Simulation summary

When Ba3YZn4 [P4/mmm] is calculated with DFT-r2SCAN, the volume is 30 Å³ per atom.
We ran DFT-r2SCAN on Ta$_{6}$WMo$_{5}$ [Immm, No. 71] and found that its shortest Ta–Mo bond length is 2.78 angstrom and its shortest Ta–W bond length is 2.79 angstrom.